Simulation summary

When P substituting for Al at the Σ9 (221)[1-10] symmetric tilt grain boundary in CsCl-type NiAl (one solute atom per 0.74 nm²) is calculated with RPBE (remark: not checked against measurements), the segregation energy at the most stable site, relative to a substitutional site in bulk NiAl (negative = favorable segregation) is -0.93 eV.